Simulation summary

Task: estimate the LAK on r²SCAN geometries result for an O atom (bonded to 2 Ga and 1 Zn; 3.11 Å from the defect) at an O vacancy (charge +2; the missing O was bonded to 1 In, 1 Ga and 1 Zn; nearest metals Zn at 2.0 Å, Ga at 2.3 Å, In at 2.5 Å, Ga at 3.1 Å and Ga at 3.3 Å) in amorphous-phase InGaZnO₄ (remark: such values missed their lab check; a learned potential made the glass).
Answer: C_Q(¹⁷O) 5.36 MHz